With r²SCAN, we obtain for the B-C pair (interstitial B and interstitial C) in Mo (Im-3m) (108-site supercell) (remark: not checked against measurements; the interaction reaches far, so further shells and periodic images may matter) an E<sub>b</sub> of the most stable configuration found (E<sub>b</sub> > 0 for attraction) of 0.405 eV.
Calculations on gaseous MoO2Cl2(OMe2) (name: dichloro(dimethyl ether)dioxomolybdenum) with G0W0@ωB97X-D3(BJ)//ωB97X-D3(BJ) (remark: not checked against measurements) yield an E<sub>B</sub> of occupied level 7 (numbered from the HOMO, degenerate levels grouped) of 12.8 eV, an E<sub>B</sub> of occupied level 8 (numbered from the HOMO, degenerate levels grouped) of 13.8 eV, an E<sub>B</sub> of occupied level 9 (numbered from the HOMO, degenerate levels grouped) of 14.3 eV, an E<sub>B</sub> of occupied level 10 (numbered from the HOMO, degenerate levels grouped) of 14.3 eV, an E<sub>B</sub> of occupied level 11 (numbered from the HOMO, degenerate levels grouped) of 14.6 eV and an E<sub>B</sub> of occupied level 12 (numbered from the HOMO, degenerate levels grouped) of 14.6 eV.
With harmonic transition-state theory on rev-vdW-DF2, we obtain for *Al(CH<sub>3</sub>)<sub>2</sub>ClI + *Cu → *Al(CH<sub>3</sub>)ClI + *Cu(CH<sub>3</sub>) on CuAl(001) (η2, Al/Cu-terminated, cell axes b < c < a) (remark: this method missed its lab check on barriers) a log10 of the site-normalized forward rate constant in s⁻¹ at unit coverages, 200 °C of 0.3, a log10 of the site-normalized forward rate constant in s⁻¹ at unit coverages, 300 °C of 2.4, a log10 of the site-normalized forward rate constant in s⁻¹ at unit coverages, 400 °C of 3.8 and a common logarithm of the rate constant of the back reaction in s⁻¹ per site, at 300 °C and unit coverages of -2.8.
Calculations on Hf at the Σ5 (001) twist grain boundary in fcc Rh (substituting on the most compressed Rh site, one solute atom per 0.72 nm²) with r²SCAN (remark: this method missed its lab check) yield a solute segregation energy, referenced to a substitutional site in bulk Rh (negative values favour segregation) of 0.11 eV.
Calculations on a surface N atom (bonded to H and 3 Ti, and to Al of the adsorbate; 0.2 Å above the adsorbate-free surface's top heavy atom) beside the adsorbed product of the step N-H* + AlMe2(OiPr) → N-AlMe(OiPr)* + CH4 on NH-terminated TiN(111) (1 ML of NH on the sites of the next N layer) (adsorbed at a surface density of 1.08 × 10¹⁴ per cm²) with r2SCAN on r2SCAN+rVV10 geometries (remark: an idealized termination; the product may have lower forms) yield a N Bader charge (ground state) of -1.70 e and a net Bader charge of the core-ionized nitrogen atom, core-hole charge included of -1.47 e.
With r2SCAN+rVV10, we obtain for tetragonal (P42/nmc) Hf0.5Zr0.5O2 with Sc on 12.5% of the cation sites and Mo on 6.25% of the cation sites (stress-free, one quasi-random Hf13Zr13Sc4Mo2O64 cell) (remark: not checked against measurements) a Hill-averaged bulk modulus of 191 GPa and a shear modulus (Voigt–Reuss–Hill average) of 60 GPa.
Calculations on a Cl atom (bonded to 3 Pd of the surface) of reacted HCl (split into Cl (on Pd) and H (on Pd)) on clean Pd(111) (adsorbed at a surface density of 0.95 × 10¹⁴ per cm²) with RPBE ΔSCF on r2SCAN+rVV10 geometries (remark: not checked against measurements; other products may be lower) yield a Cl 2p3/2 binding energy shift relative to Cl bonded to H in gas-phase HCl (work function of the adsorbate-free surface added) of -4.28 eV.
With GGA-PBEsol, we obtain for Mo3Al (Pm-3n) (Cr3Si-type structure, in tension along [100], other stresses relaxed) (remark: past the first instability in r2SCAN) a true stress at 20% elongation of 40.1 GPa, a true stress at 22.5% elongation of 40.9 GPa, a true stress at 25% elongation of 41.4 GPa, a true stress at 27.5% elongation of 41.6 GPa, a true stress at 30% elongation of 41.5 GPa and a true stress at 32.5% elongation of 41.0 GPa.
Calculations on the etch step *OH + *OH → *O + H2O(g) (H2O forming from OH and a neighbouring OH; once the site has reacted with 2 HCl) on bare rutile GeO2(110) (1.07 nm² cell) with RPBE//r2SCAN+rVV10 (remark: not checked against measurements; a better way to the gas may need less; sensitive to the slab's thickness; the initial surface may have a lower form) yield an effective activation energy E<sub>a</sub>,eff (largest rise from any state to any subsequent state, desorption included) of 1.96 eV.
With HSE, we obtain for an As dopant on an O site (As<sub>O</sub>) in α-aluminum oxide (overall spin moment 0 μB when the defect charge is +3, 1 μB when it is +2, metastable arrangement when it is +2) (remark: it has rearranged away from the named sites; one charge is never the lowest (negative U)) a (3+/2+) triple donor level above the valence band of 4.46 eV and a (3+/2+) triple donor level below the conduction band of 3.65 eV.
With HSE06 on r2SCAN geometries, we obtain for an O atom (bonded to 3 In and 1 Ga; 3.11 Å from the defect) at an O vacancy holding two H (charge +2; as one H on metal and a hydroxyl; the missing O was bonded to 4 In; nearest metals In at 2.1 Å, In at 2.5 Å, In at 2.6 Å, In at 3.1 Å and In at 3.7 Å) in amorphous 3:1:1 indium-gallium-zinc oxide (remark: such values missed their lab check; a learned potential made the glass) a ¹⁷O C_Q of -2.31 MHz.
Calculations on interstitial H in amorphous In-Hf oxide (In:Hf = 5:1) (charge -1, with H bonded to In at 1.74 Å, In at 2.26 Å, and 2.51 Å from the nearest O) with r²SCAN (remark: a learned potential made the glass; this method's wavenumbers just missed their lab check) yield a highest-frequency H vibrational mode (harmonic) of 1719 1/cm and a q<sub>Bader</sub>(H) of -0.42 e.
With RPBE, we obtain for an intact Hf-O bond near the interface of m-HfO<sub>2</sub>(001) on amorphous SiO<sub>2</sub> (0.1 Å into the monoclinic HfO2 from interface 2, total charge 0, reaction: among the atoms of Hf-O + H2, a step that breaks Si-O and H-H and forms Si-H, Si-O and O-H) (remark: one path at one site in one model; not checked against measurements) an E<sub>IS</sub> relative to neutral site + H<sub>2</sub>(g) of 0.19 eV and an energy of the reaction-path end point relative to the neutral site and H<sub>2</sub> at infinite separation of 1.58 eV.
With HSE06 on r2SCAN geometries, we obtain for an O atom (bonded to 1 In and 3 Zn; to 1 In and 2 Zn without the defect; 2.78 Å from the defect) at interstitial H (charge -1; as H on metal; nearest metals Zn at 1.7 Å, Zn at 1.8 Å, Zn at 2.9 Å, Zn at 2.9 Å and In at 3.1 Å) in amorphous In-Ga-Zn oxide (In:Ga:Zn = 5:1:6) (remark: such values missed their lab check; a learned potential made the glass; usually not the lowest form at this charge) a ¹⁷O C_Q of -3.51 MHz.
Calculations on a Si dangling bond (backed by three Si, a model of the Pb1 centre) with added F near the interface of Si(001)/SiO<sub>2</sub> interface, model 2 (Si side of interface 2, d = 1.1 Å) with HISS (remark: one site in one model; the site was built around H, so may be tight; a lower structure may be missing; not checked against measurements) yield an E(products) − E(reactants) for passivation by atom exchange with molecular F<sub>2</sub>, with ε<sub>F</sub> at silicon midgap of -4.86 eV and an energy of passivation by HF with elimination of 1/2 H<sub>2</sub> (E<sub>F</sub> midway between the Si VBM and CBM, negative if exothermic) of -1.82 eV.
Calculations on Se on a lattice site (Se<sub>C</sub>) in diamond (carbon) (charge -1, spin 1/2, about Cs symmetry, nucleus: C with 3 C at 1.51 to 1.52 Å and 1 Se at 1.87 Å, 1.87 Å from the atom with the most spin, the higher in isotropic coupling's size of 2 such) with HSE (remark: this charge is never the stable one; probably depends on the cell's size) yield a principal ¹³C hyperfine coupling constant of smallest magnitude of 138 MHz, a middle principal component of the carbon-13 HFC tensor (ordered by magnitude) of 139 MHz, an A(¹³C) principal value (largest in magnitude) of 166 MHz and a core-polarization correction to the ¹³C Fermi-contact hyperfine coupling of -8.05 MHz.
With PBEsol on r2SCAN+rVV10 geometries, we obtain for a thin-film GaN(0001) capacitor (wurtzite phase, SrO-terminated SrNbO<sub>3</sub>(001) electrodes, short-circuited) (t = 8 cation planes, SrNbO<sub>3</sub> (Pm-3m perovskite) strained to film, abrupt, single-domain) (remark: not checked against measurements; an electrode reconstructed; carriers spilled into the film in r2SCAN+rVV10, so barriers and fields reflect a pinned band edge, not the interface) an internal electric field along the film normal (positive along the polarization) of -13.9 MV/cm.
Calculations on rutile GeO2 (P42/mnm) with Si on 6.25% of the Ge sites (2.2×10²¹ cm⁻³) (periodic array of neutral dopants, at the undoped r2SCAN lattice, no spin-orbit coupling) with TASK on r2SCAN geometries (remark: not checked against measurements) yield an impurity potential seen by electrons 1.89 eV from E<sub>C</sub> at a crystal momentum transfer of 0.90 Å⁻¹ (rms matrix element × V<sub>cell</sub>) of 41 eV Å³.
Calculations on a pair made of a N dopant on an O site and a N dopant on an O site (N<sub>O</sub>–N<sub>O</sub>) in monoclinic hafnia (3-fold Hf-coordinated O site (mean distance 2.08 Å) and 3-fold Hf-coordinated O site (mean distance 2.08 Å), total magnetic moment 0 μB for q = 0 and 1 μB for q = -1, metastable configuration for q = -1) with DD-r2SCAN (remark: it has rearranged away from the named sites; one charge is never the lowest (negative U)) yield a (0/-) acceptor level above the valence band of 5.43 eV and a (0/-) acceptor level below the conduction band of 1.15 eV.
Calculations on the N,N'-dimethylacetamidinate detachment step Al(CH<sub>3</sub>CH(CH<sub>2</sub>)CH<sub>3</sub>)2(Me-amd)(ad) → Al(CH<sub>3</sub>CH(CH<sub>2</sub>)CH<sub>3</sub>)2(ad) + Me-amd(ad) on the Al/Ru-terminated (110) facet of RuAl (Me-amd: N,N'-dimethylacetamidinate) with rev-vdW-DF2 yield an Al-N bond length in the transition state (breaking bond) of 2.58 Å, an imaginary frequency of the transition state (magnitude, rigid slab) of 160 1/cm, a net atomic Bader charges summed over the adsorbate in the transition state of -0.05 e and an E<sub>ZPE</sub>(TS) − E<sub>ZPE</sub>(IS) of -0.02 eV.
Calculations on In<sub>2</sub>O<sub>3</sub> in the Ia-3 structure with 1.56% substitution of In by Mo (4.8×10²⁰ cm⁻³) (r2SCAN cell dimensions of the dopant-free crystal, periodic neutral dopants on 6-coordinate sites with O ligands, local point group -3, spin-orbit effects excluded) with TASK on r2SCAN geometries (remark: not checked against measurements; another form is close in energy, and other methods may prefer it; dopant states pin the Fermi level, so the carrier count is an estimate) yield an E<sub>F</sub> relative to the CB edge (undoped host, rigid bands, equal number of added electrons) of 0.175 eV and a Fermi-level density of states N(E<sub>F</sub>) for the same number of electrons in rigid host bands of 3.8e+20 per eV per cm³.
With HSE06 ΔSCF on r2SCAN geometries, we obtain for an O atom (of a hydroxyl; neighbours Zn at 2.08 Å (which has 5 O), In at 2.16 Å (6 O); H at 0.976 Å; 0.98 Å from the defect) at interstitial H (charge +1; as a hydroxyl; nearest metals In at 2.4 Å, In at 2.4 Å, Ga at 2.4 Å, Zn at 2.6 Å and Zn at 3.2 Å) in amorphous 3:1:2 indium-gallium-zinc oxide (remark: a learned potential made the glass; without the cell's charged background, about 0.2 eV higher per unit of positive charge) an O 1s core-level shift (CLS) from the mean O binding energy in the pristine film of 0.98 eV.
With GGA-PBEsol, we obtain for the band of the Si-S stretch of SH bonded to Si and Zn (one mode per cell) at the reacting site after the step S-H* + SiMe3(NMe2) → S-SiMe3* + HNMe2 on zinc-blende ZnS(110), with one H2S for each top Zn, a third of them split into SH and H (1.2 nm² cell) (remark: the product may have lower forms) a ν̃_harm of 412 1/cm.
Calculations on a surface O atom (bonded to Si, and to Hf of the adsorbate; level with the adsorbate-free surface's top heavy atom) beside reacted Hf(NMe2)4 (turned into C8H25HfN4 (with H from the slab, on O)) on Si0.5Ge0.5(100), with OH on each dimer's Si and H on its Ge, on alternate sides of the row (coverage 0.82 per nm²) with r2SCAN on r2SCAN+rVV10 geometries (remark: one random arrangement of the alloy; other products may be lower) yield an O Bader charge (ground state) of -1.49 e and a net Bader charge of the core-ionized oxygen atom, core-hole charge included of -0.88 e.
With r²SCAN, we obtain for an O atom (bonded to 3 In and 1 Ga; to 2 In and 1 Ga without the defect; 2.97 Å from the defect) at interstitial H (charge -1; as H on metal; nearest metals In at 1.9 Å, In at 1.9 Å, Ga at 2.6 Å, In at 3.2 Å and Ga at 3.3 Å) in amorphous In-Ga oxide (In:Ga = 2:1) (remark: such values missed their lab check; a learned potential made the glass; usually not the lowest form at this charge; includes a lasting rearrangement of the glass) a ¹⁷O C_Q of -2.15 MHz and an asymmetry parameter η of the electric field gradient tensor of 0.52.
With r2SCAN-D4/SMD//B3LYP-D4, we obtain for H<sub>3</sub>O⁺-mediated Si–N hydrolysis in the SiN_x cluster model SiF<sub>3</sub>-N(SiH<sub>3</sub>)<sub>2</sub> in aqueous acid (1 M etchant, 4 more waters treated explicitly, associative channel) (remark: this method missed its lab check; the change with temperature is unreliable; probably too high, as the hydronium must stay beside the bond; ωB97M-V's Si-N barriers are far below those from measured etch rates) a log10 of the Eyring rate constant per bond (s⁻¹) at 80 °C and 1 M etchant of 4.7 and a log10 of the Eyring rate constant per bond (s⁻¹) at 160 °C and 1 M etchant of 4.4.
With r2SCAN-D4/SMD//B3LYP-D4, we obtain for hydrolytic cleavage of the germanium–silicon bond of the SiGe model compound Ge(SiH<sub>3</sub>)<sub>2</sub>(OH)-SiH<sub>3</sub> by H<sub>3</sub>O⁺ in aqueous acid (dissociative alternative pathway (not the lowest found), 3 added explicit waters, etchant concentration 1 M) (remark: this method missed its lab check; rough, as a constrained structure stands in for a saddle; probably too high, as the hydronium must stay beside the bond; ωB97M-V's barriers for Ge and SiGe are far above those from measured etch rates) an activation free energy at 25 °C (largest rise from the reactants or any earlier minimum) of 177.2 kJ mol⁻¹.
With HSE06 on r2SCAN geometries, we obtain for Cu on Zn's site at the perfect screw dislocation in ZnSe (F-43m) (Burgers vector 1/2⟨110⟩, line along ⟨110⟩, lowest core structure found, one defect per 16.0 Å of line) (remark: the same calculation in r2SCAN missed its lab check in Si) a binding energy to the dislocation in charge state -1 (positive = attractive) of 0.27 eV and a binding energy to the dislocation in charge state 0 (positive = attractive) of 0.46 eV.
Calculations on an O atom (bonded to 3 Ga; 2.48 Å from the defect) at an O vacancy holding one H (charge -1; as H on metal; the missing O was bonded to 1 In, 2 Ga and 1 Zn; nearest metals Ga at 1.5 Å, Zn at 1.7 Å, In at 2.4 Å, Ga at 2.5 Å and Ga at 2.9 Å) in amorphous form of InGaZnO<sub>4</sub> with r²SCAN (remark: not checked against measurements; a learned potential made the glass; it may ionize in a larger cell; metals trap two of the electrons, and in HSE06 such forms are almost never as stable as charge +1; without the cell's charged background, about 0.2 eV higher per unit of positive charge; with the core hole its sign may differ) yield an O 1s binding energy shift in the initial-state approximation, relative to the O mean in the pristine film of -0.13 eV and an initial-state O 1s core-level binding energy shift relative to the same atom in the defect-free structure of -0.06 eV.
With HSE06-D3(BJ)//r2SCAN+rVV10, we obtain for the reaction O-Si(OEt)3* + H2O2 → O-Si(OEt)2(OOH)* + EtOH (co-reactant's ligand exchange; following O-H* + Si(OEt)4 → O-Si(OEt)3* + EtOH; the grafted Si is bonded to one O of the surface) on α-cristobalite SiO<sub>2</sub>(101) at a hydroxyl coverage of 4.9 nm⁻² (one OH per silanol Si) (simulation cell of area 1.63 nm²) (remark: not checked against measurements) an adsorption energy prior to reaction (negative values indicate binding) of -0.62 eV, a net energy change from isolated reactants to isolated products of 0.49 eV, a reaction energy ΔE at the best site sampled, with reactants and products at infinite separation of 0.16 eV, a reaction energy ΔE<sub>r</sub> before product desorption, referenced to the separated reactants of -0.37 eV and an energy change on desorption of the product molecule (adsorbed → gas) of 0.86 eV.
With r2SCAN+rVV10 on rev-vdW-DF2 geometries, we obtain for an ordered monolayer of the phosphonic acid C11H25O3P (R-PO(OH)2 → RPO3H* + H*, R = undecyl, H* on a surface anion) on clean wurtzite ZnO(10-10) (2.98 × 10¹⁴ molecules/cm², 1 per cell) (remark: this kind of calculation missed its lab check; such changes were mostly too negative) a work function change upon coating (vacuum level shift, no band bending) of -0.50 eV.
With PBEsol ΔSCF on r2SCAN geometries, we obtain for a Re dopant on a Ga site (Re<sub>Ga</sub>) in wurtzite gallium nitride (P6<sub>3</sub>mc) (charge +4, atom: Ga with 4 N at 1.90 to 2.14 Å, 3.3 Å from the defect) (remark: such values missed their lab check, which had only other elements) a Ga 2p core-level shift relative to the perfect crystal of 1.74 eV.